Calculated properties

With MACE-MPA-0 (machine-learned potential), we obtain for BaCu<sub>2</sub>O<sub>2</sub> [I4/mmm, #139] a lowest optical phonon at the zone centre (negative if imaginary) of -172.5 cm⁻¹.